Computed values

- Si(100)-(2×1) with the dangling bond of each dimer atom saturated by H, band of the bend of SiH bonded to three Si (16 modes per cell), 1.2 nm² cell: GGA-PBEsol (remark: not checked against measurements) infrared intensity (per cell, field normal to the surface) 1.0 km/mol
- a-InGaZnO$_{4}$ (6.9 OH/nm²), band of the symmetric C-H stretch of CH3 bonded to Ga (one mode per cell) at the reacting site after the step O-GaMe2* + H2O → O-GaMe(OH)* + CH4 (earlier: GaMe3 binds at O-H and loses Me as CH4), 1.2 nm² cell: rev-vdW-DF2 (remark: not checked against measurements; one small patch, and a learned potential made the glass; the product may have lower forms) infrared intensity (per cell, field normal to the surface) 6.7 km/mol
- hydroxylated (101) face of α-cristobalite SiO$_{2}$ with 4.9 OH nm⁻² present as single silanols, band of the umbrella of CH3 bonded to N (4 modes per cell) at the reacting site after the step Hf-O-H* + SiH(NMe2)3 → Hf-O-SiH(NMe2)2* + HNMe2 (earlier: HfCl4 binds at O-H and loses Cl as HCl, then H2O replaces the grafted group's Cl with OH, releasing HCl (three times)), 1.6 nm² cell: GGA-PBEsol (remark: not checked against measurements; the product may have lower forms; rough, from few k-points) infrared intensity (per cell, summed over both in-plane directions) 5.9 km/mol
- hydroxylated α-Al2O3(0001), with 15.3 bridging OH per nm², band of the bend of OH bonded to two Al (one mode per cell) at the reacting site after the step O-MoCl4* + H2O → O-MoCl3(OH)* + HCl (earlier: MoCl5 binds at O-H and loses Cl as HCl), 1.4 nm² cell: rev-vdW-DF2 (remark: not checked against measurements; the product may have lower forms) infrared intensity (per cell, field normal to the surface) 13 km/mol
- adsorbate-free Mo(110), band of the twist of CH2 bonded to C and two Mo (mixed with the twist of CH2 bonded to C and three Mo; rock of CH2 bonded to C and two Mo; one mode per cell) at the reacting site after the step Et* → CH2=CH2* + H* (earlier: Et is adsorbed alone), 1.1 nm² cell: rev-vdW-DF2 (remark: not checked against measurements; the product may have lower forms) infrared intensity (per cell, field normal to the surface) 0.0 km/mol
- β-Si$_{3}$N$_{4}$(0001) with surface densities of 6.0 nm⁻² for NH$_{2}$ and 6.0 nm⁻² for NH, band of the umbrella of CH3 bonded to O (2 modes per cell) at the reacting site after the step N-H* + Si(nPr)(OMe)3 → N-Si(nPr)(OMe)2* + MeOH, 1.5 nm² cell: GGA-PBEsol (remark: not checked against measurements; the product may have lower forms; rough, from few k-points) infrared intensity (per cell, summed over both in-plane directions) 3.9 km/mol
- adsorbate-free Ru(0001), band of the bend of CH bonded to two C and two Ru (mixed with the bend of CH bonded to two C and Ru; skeletal bend at CH bonded to two C and two Ru; the lower in wavenumber of 2 such; one mode per cell) at the reacting site before the step C5H5* → C5H4* + H* (earlier: Cp is adsorbed alone), 1.0 nm² cell: GGA-PBEsol (remark: not checked against measurements) infrared intensity (per cell, field normal to the surface) 7.9 km/mol
- adsorbate-free W(110), band of the Mo-Cl stretch of Cl bonded to Mo (one mode per cell) at the reacting site before the step MoO2Cl* → MoO2* + Cl* (earlier: MoO2Cl2 dissociates at its bond to Cl), 1.1 nm² cell: rev-vdW-DF2 (remark: not checked against measurements; other bonds also changed, which the equation doesn't show) infrared intensity (per cell, field normal to the surface) 30 km/mol
- hydroxylated (001)-oriented monoclinic HfO$_{2}$ surface with 7.6 × 10¹⁴ bridging OH/cm², band of the Hf-Cl stretch of Cl bonded to Hf (mixed with the Hf-O stretch of OH bonded to two Hf; one mode per cell) at the reacting site before the step O-H* + (O)2HfCl2* → (O)3HfCl* + HCl (earlier: HfCl4 binds at O-H and loses Cl as HCl, then the grafted group loses Cl as HCl to another O-H; one surface proton had also moved), 1.1 nm² cell: r²SCAN+rVV10 (remark: not checked against measurements; less sure, as it couples to atoms that were held) infrared intensity (per cell, field normal to the surface) 14 km/mol
- fully passivated Ge(100)-2×1 with one SH on each dimer atom along one side of the row and one H on each along the other, band of the umbrella of CH3 bonded to Si (3 modes per cell) at the reacting site after the step S-H* + SiMe3(NMe2) → S-SiMe3* + HNMe2, 1.3 nm² cell: GGA-PBEsol (remark: not checked against measurements; the product may have lower forms; rough, from few k-points) infrared intensity (per cell, summed over both in-plane directions) 94 km/mol